DFT results

Calculations on the gas-phase reaction Rh(MeCp)(chd) + H2 → RhH(chd) + MeCpH (chd: 1,3-cyclohexadiene) with PBE0-D3(BJ) (remark: not checked against measurements) yield an enthalpy of reaction at 298 K of 235.7 kJ/mol and an entropy change of the reaction at 298 K and 1 bar of 81 J/(mol K).
With r2SCAN-D4//PBE0-D3(BJ), we obtain for the gas-phase reaction Sc(N(CH3)2)3 → ScH(N(CH3)2)2 + CH3NCH2 (remark: not checked against measurements) an enthalpy of reaction at 298 K of 199.0 kJ/mol.
Calculations on the metathesis reaction AlF3 + BCl3 → AlClF2 + BCl2F in the gas phase with PW6B95-D3(BJ)//ωB97X-D3(BJ) (remark: not checked against measurements) yield a ΔH_rxn at 298 K of -38.2 kJ/mol.
Calculations on the gas-phase reaction SiH3(nPr) → SiH4 + propene with ωB97M-V//PBE0-D3(BJ) (remark: not checked against measurements) yield an enthalpy of reaction at 298 K of 112.4 kJ/mol, a ΔG_rxn at 298 K and 1 bar of 70 kJ/mol, a ΔG_rxn at 500 K and 1 bar of 41 kJ/mol and a ΔG_rxn at 700 K and 1 bar of 12 kJ/mol.
Calculations on the gas-phase reaction GaMe3 + H2S → GaMe2(SH) + CH4 with ωB97M-V//PBE0-D3(BJ) (remark: not checked against measurements) yield an enthalpy of reaction at 298 K of -112.6 kJ/mol, a ΔG_rxn at 298 K and 1 bar of -110 kJ/mol, a ΔG_rxn at 500 K and 1 bar of -109 kJ/mol and a ΔG_rxn at 700 K and 1 bar of -108 kJ/mol.
With r2SCAN-D4//ωB97X-D3(BJ), we obtain for the gas-phase reaction MoO2Br2 + Si(NH2)4 → MoO2(NHSi(NH2)3)Br + HBr (second reactant: a molecular model of an amino group; surface modeled: silicon nitride) (remark: not checked against measurements; the pair has a much lower bound form, so the molecule may stay on the site instead; the new group bends back onto the metal, which a surface may not allow) a ΔH_rxn at 298 K of 12.0 kJ/mol.
Calculations on the gas-phase reaction Ru(allyl)2(cod) + H2 → Ru(allyl)H(cod) + propene (cod: 1,5-cyclooctadiene) with PBE0-D3(BJ) (remark: not checked against measurements; a species has a lower, rearranged form) yield an enthalpy of reaction at 298 K of 50.1 kJ/mol and an entropy change of the reaction at 298 K and 1 bar of 102 J/(mol K).
With RPBE//PBE0-D3(BJ), we obtain for the gas-phase reaction Al(CH3)2I → Al(CH3)I + CH3 (remark: not checked against measurements) an enthalpy of reaction at 298 K of 298.6 kJ/mol.
Calculations on the gas-phase reaction CH3CH(CH3)CH3 → CH3C(CH2)CH3 + H2 with PBE0-D3(BJ) (remark: not checked against measurements) yield an enthalpy of reaction at 298 K of 131.0 kJ/mol and a ΔrS(298 K, 1 bar) of 127 J/(mol K).
Calculations on the gas-phase reaction GaCl2(NEt2) → GaCl2(NHEt) + C2H4 with ωB97M-V//PBE0-D3(BJ) (remark: not checked against measurements) yield an enthalpy of reaction at 298 K of 75.6 kJ/mol, a ΔG_rxn at 298 K and 1 bar of 24 kJ/mol, a ΔG_rxn at 500 K and 1 bar of -12 kJ/mol and a ΔG_rxn at 700 K and 1 bar of -48 kJ/mol.
With ωB97M(2)//PBE0-D3(BJ), we obtain for the gas-phase reaction AsH2(OiPr) → AsH3 + Me2CO (remark: not checked against measurements) an enthalpy of reaction at 298 K of 25.5 kJ/mol.
Calculations on the gas-phase reaction GeCl3(NMe2) → GeHCl3 + MeN=CH2 with PBE0-D3(BJ) (remark: not checked against measurements) yield an enthalpy of reaction at 298 K of 126.5 kJ/mol and an entropy change of the reaction at 298 K and 1 bar of 164 J/(mol K).